Calculated properties

With BEEF-vdW, we obtain for Fe$_5$Al$_3$ [Cmmm] (+1.5% [001] uniaxial strain) (remark: doubtful) an atomic volume of 11.9 A^3/atom.
Calculations on PdP2 [Pa-3] (on the lattice of NiP2) with PET-OMat-S (machine-learned potential) yield a polycrystalline longitudinal sound velocity of 8.049 km s⁻¹, an aggregate shear-wave velocity V$_S$ of 4.024 km s⁻¹ and a Debye temperature derived from elastic moduli of 563.7 K.